Calculated properties

Within PBEsol, orthorhombic Mg3Be2O5 (space group Imm2) (remark: doubtful) is found to have a harmonic average of the effective mass of holes over crystal directions of 1.105 m₀. Within SCAN, trigonal Sn3Si5 (space group P3m1) is found to have a density of states within about 0.4 eV of the Fermi energy of 0.179 states/eV per atom. Within rigid-ion Morse (force field), the (010) surface of TiGeO4 (space group Cmmm) (6.5 Å film) is found to have a γ_surf of 1.59 J/m^2. The (010) surface of orthorhombic hafnium silicate (HfSiO4) (space group Cmmm) (slab thickness = 9.8 Å) was studied in PBEsol, where its valence band maximum below the vacuum level equals 6.85 eV. trigonal Re8Ti3Zr (space group P3m1) was studied in PBEsol, where its ΔHf equals -0.22 eV/atom. Within PBEsol, Sc3Al2N5 (space group Immm) is found to have a harmonic average of the effective mass of holes over crystal directions of 0.389 m₀. orthorhombic Al2Ga2As3P (space group Fmm2) was studied in PBE, where its ρ equals 4.075 g/cm³, its average nearest-neighbor distance ⟨dNN⟩ equals 2.428 Å, its lattice parameter along the a axis equals 8.033 Å, its b equals 8.034 Å, its lattice constant c equals 11.35 Å and its mean separation ⟨d⟩ between arsenic and its 4 closest neighbors equals 2.478 Å. Within PBE+D3(BJ), trigonal Mo2W2SSe7 (space group P3m1) is found to have a lattice parameter along the a axis of 3.262 Å and a lattice constant c of 25.36 Å.